DFT results

compound  space group  system  method  remark  surface energy γ [J/m²]
trigonal Ti3CN2 (10-10) surface  No. 164  10.4 Å thick layer  DFT (LDA)  doubtful: it includes the strain energy of another functional's geometry  3.73
L12 AlFe3  Pm-3m  (111) surface, 6.2 Å film  DFT-PBEsol  -  2.38
monoclinic Ir3Rh (010) surface  No. 12  8.1 Å thick layer  DFT (LDA)  doubtful: it includes the strain energy of another functional's geometry  3.86
rhombohedral ScZnAlO4 (11-20) surface  No. 160  8.0 Å thick layer  DFT-PBEsol  -  1.24
hexagonal zirconium nitride (10-10) surface  No. 194  8.2 Å thick layer  DFT-PBEsol  -  2.36
RuCo  P-3m1  (10-10) surface, 4.6 Å film  DFT-PBEsol  doubtful: it includes the strain energy of another functional's geometry  2.97
Ti2CrSi6  C222  (001) surface, 19.3 Å film  DFT-PBEsol  doubtful: it includes the strain energy of another functional's geometry  2.17
ZrS2  Pca21  (100) surface, 6.4 Å film  DFT (r2SCAN)  -  1.00